Computed values

formula  case  method  remark  result
methylated amorphous SiO$_{2}$ with 2.8 Si-CH$_{3}$/nm² and 1.4 OH/nm² (model of SiOCH)  reaction [C4H11NSi]H* + RuO4 → [C4H11NSi]ORuO2(OH)* at a full inhibitor layer of bis(dimethylamino)dimethylsilane (bound by SiMe2(NMe2)2 + H* → SiC4H12N* + C2H7N; 0.7 per nm²), 1.45 nm² surface unit cell  optB88-vdW//r2SCAN+rVV10  not checked against measurements; one patch of a glass that a learned potential made; the slab may have a lower form  ΔE‡ relative to the separated reactants -0.28 eV; activation energy E$_{a}$ referenced to the adsorbed state 0.33 eV; adsorbed-product state energy with respect to the isolated reactants -1.32 eV
amorphous Si$_{3}$N$_{4}$ film surface with NH$_{2}$ and NH site densities of 4.3 and 4.3 nm⁻², respectively  reaction RuO4 → RuO4* (in which the surface's Si-N bond parts) at a full inhibitor layer of 2,2,6,6-tetramethyl-3,5-heptanedione (enol) (bound by Hthd + NH2* → C11H19O2* + NH3; 1.7 per nm²), less one molecule per cell,, 1.16 nm² surface unit cell  optB88-vdW//r2SCAN+rVV10  not checked against measurements; from a constrained structure, not a true saddle; its edge-sharing tetrahedra may be unusually reactive; one patch of a glass that a learned potential made; the reference layer relaxed to a lower form; the slab has a lower form  ΔE‡ relative to the separated reactants 3.50 eV; activation energy E$_{a}$ referenced to the adsorbed state 4.40 eV; E$_{TS}$(inhibited) − E$_{TS}$(uninhibited), each at its best site 3.32 eV
Mo(110) (clean surface)  reaction SiH2(NEt2)2 → SiH(NEt2)2* + H* (SiH2(NEt2)2 = bis(diethylamino)silane) at a full inhibitor layer of aniline (bound by aniline → C6H6N* + ½ H2; 2.6 per nm²), 1.54 nm² surface unit cell  rev-vdW-DF2//r2SCAN+rVV10  not checked against measurements  ΔE‡ relative to the separated reactants 1.02 eV; activation energy E$_{a}$ referenced to the adsorbed state 1.70 eV
Ru(0001) (clean surface)  reaction AlCl3 → AlCl2* + Cl* at a full inhibitor layer of (dimethylamino)trimethylsilane (bound by SiMe3(NMe2) → SiC5H14N* + ½ H2; 1.9 per nm²), 1.57 nm² surface unit cell  rev-vdW-DF2//r2SCAN+rVV10  not checked against measurements; the inhibitors move aside, over an unknown barrier; the top may be a constrained point on the way into the layer  ΔE‡ relative to the separated reactants 0.35 eV; E$_{TS}$(inhibited) − E$_{TS}$(uninhibited), each at its best site 2.61 eV
OH-terminated amorphous HfO$_{2}$ (6.7 OH nm⁻²)  reaction [C4H9S]* + Hf(NEtMe)4 → NEtMe* + [C4H9S]Hf(NEtMe)3 (Hf(NEtMe)4 = tetrakis(ethylmethylamido)hafnium) at a full inhibitor layer of butanethiol (bound by BuSH + OH* → C4H9S* + H2O; 3.3 per nm²), less one molecule per cell,, 1.19 nm² surface unit cell  ωB97M-V//r2SCAN+rVV10  not checked against measurements; an unconfirmed saddle; one patch of a glass that a learned potential made  ΔE‡ relative to the separated reactants 0.19 eV; activation energy E$_{a}$ referenced to the adsorbed state 1.51 eV
W(110) (clean surface)  reaction Hf(OtBu)4 → C16H35HfO4* + H* (by C-H scission; Hf(OtBu)4 = tetrakis(tert-butoxo)hafnium) at a full inhibitor layer of pyridine (bound by pyridine → C5H4N* + ½ H2; 4.7 per nm²), less one molecule per cell,, 1.48 nm² surface unit cell  rev-vdW-DF2//r2SCAN+rVV10  not checked against measurements; the inhibitors move aside, over an unknown barrier  ΔE‡ relative to the separated reactants 0.49 eV; activation energy E$_{a}$ referenced to the adsorbed state 1.63 eV; E$_{TS}$(inhibited) − E$_{TS}$(uninhibited), each at its best site 2.71 eV; adsorbed-product state energy with respect to the isolated reactants 0.14 eV
clean TiN(100)  reaction Ru(tmm)(CO)3 → Ru(tmm)(CO)2* + CO* (Ru(tmm)(CO)3 = tricarbonyl(trimethylenemethane)ruthenium) at a full inhibitor layer of butanethiol (bound by BuSH → C4H9S* + ½ H2; 5.6 per nm²), 1.78 nm² surface unit cell  r2SCAN+rVV10  not checked against measurements; from a constrained structure, not a true saddle; the inhibitors move aside, over an unknown barrier; the reference layer relaxed to a lower form  ΔE‡ relative to the separated reactants 5.53 eV; E$_{TS}$(inhibited) − E$_{TS}$(uninhibited), each at its best site 6.30 eV
amorphous Al2O3 with 7.2 OH per nm²  reaction O-H* + PH3 → O-PH2* + H2, 1.11 nm² cell  rev-vdW-DF2//r2SCAN+rVV10  r2SCAN+rVV10 missed its lab check on barriers; one patch of a glass that a learned potential made; other bonds change too; the slab has a lower form  ΔE‡ relative to the separated reactants 1.89 eV
amorphous Si2N2O  reaction Si-O + H2 → Si-H + H-O of one molecule with one Si-O bond, lowest found in a search over such bonds  PBE0-D3(BJ) on r2SCAN+rVV10 geometries  barely checked against measurements; a learned potential made the glass; probably about 0.2 eV too low, to judge by coupled cluster on molecules; the attacked bond doesn't fully break  relative TS energy ΔE$_{TS}$ (w.r.t. the gas-phase reactant and guest-free glass) 1.52 eV
amorphous Si$_{36}$N$_{22}$C$_{28}$H$_{54}$ (SiCN:H, [H] = 39 at.%)  reaction Si-H + H2S → Si-SH + H2 of one molecule with one Si-H bond, for a single site chosen for its low-energy transition state, bond length 1.5 Å, the Si under attack bound to 2 H, 1 N and 1 C and the departing H to 1 Si  PBE0-D3(BJ) on r2SCAN+rVV10 geometries  barely checked against measurements; the glass is a bond-switching model; probably about 0.2 eV too low, to judge by coupled cluster on molecules  relative TS energy ΔE$_{TS}$ (w.r.t. the gas-phase reactant and guest-free glass) 1.34 eV; reaction barrier measured from the molecule's most stable state beside the bond 1.80 eV
a-SiOCN (11 at.% H, Si$_{40}$O$_{40}$N$_{18}$C$_{10}$H$_{14}$ supercell)  reaction Si-C + HF → Si-F + H-C of one molecule with one Si-C bond, at a single typical bond 1.88 Å long, where the attacked Si has 2 Si–O, 1 Si–N and 1 Si–C bonds and the leaving C has 2 C–H and 2 C–Si bonds, the reacting one at 106°, 106° and 129° to the others  r2SCAN+rVV10  barely checked against measurements; the glass is a bond-switching model; probably about 0.2 eV too low, to judge by coupled cluster on molecules  relative TS energy ΔE$_{TS}$ (w.r.t. the gas-phase reactant and guest-free glass) 1.47 eV; reaction barrier measured from the molecule's most stable state beside the bond 1.90 eV
Cu(111) (clean surface)  reaction MoCl5 → MoCl4* + Cl* at a full inhibitor layer of butylphosphonic acid (bound by BuPO3H2 → PC4H10O3* + ½ H2; 5.4 per nm²), less one molecule per cell,, 1.48 nm² surface unit cell  r2SCAN+rVV10  not checked against measurements; from a constrained structure, not a true saddle; the inhibitors move aside, over an unknown barrier; the reference layer relaxed to a lower form; the top may be a constrained point on the way into the layer  ΔE‡ relative to the separated reactants -0.15 eV; E$_{TS}$(inhibited) − E$_{TS}$(uninhibited), each at its best site 3.42 eV
a-Sc$_{2}$O$_{3}$  reaction Sc-O + H2O → Sc-OH + H-O of one molecule with one Sc-O bond, at one 2.11 Å bond picked for a low transition state and for a low product, with the attacked Sc bonded to 6 O, and the leaving O to 4 Sc at angles of 101°, 104° and 113° to the bond  r2SCAN+rVV10  barely checked against measurements; a learned potential made the glass; probably about 0.2 eV too low, to judge by coupled cluster on molecules; the search is unsure in glasses with a metal; the attacked bond doesn't fully break  relative TS energy ΔE$_{TS}$ (w.r.t. the gas-phase reactant and guest-free glass) -0.17 eV; reaction barrier measured from the molecule's most stable state beside the bond 0.59 eV